Calculated properties

Q: What does DFT (r2SCAN) give for C on Si's site next to O on N's site in β-Si3N4 (P63/m) (charge -1, C1 symmetry, local vibrational mode: the 2nd highest of 2, mainly a stretch of Si-C, in a phonon gap) (remark: may lie within the host's longitudinal optical band)?
A: The share of the mode's kinetic energy (on an N 1.51 Å from the defect's C) is 0.18, the share of the mode's kinetic energy (on the defect's C) is 0.17, the share of the mode's kinetic energy (on a nearby Si, the higher in share of 2 such) is 0.09, the share of the mode's kinetic energy (on a nearby Si, the lower in share of 2 such) is 0.08, the share of the mode's kinetic energy (on a nearby N) is 0.08 and the share of the mode's kinetic energy (on an N 1.54 Å from the defect's C) is 0.06.

Task: estimate the r2SCAN-D4/SMD//B3LYP-D4 result for aqueous acid attack by H3O⁺ on cluster-modeled Ta2O5 (TaO(OH)2-OTaO(OH)2) with hydrolytic Ta-O bond rupture (6 further explicit waters, etchant at 1 mol/L, hydrolysis) (remark: this method missed its lab check; the metal has fewer neighbors than in many solids, so may react far more easily than its film; the metal may hold too few waters; ωB97M-V's barriers on metals are below measured ones; forms with a further bridge, which can be much lower, were left out).
Answer: Gibbs energy barrier at 25 °C (largest rise from the reactants or any minimum reached first) 92.1 kJ/mol and log10 of the Eyring rate per bond in s⁻¹ (25 °C, 1 mol/L of etchant) -3.3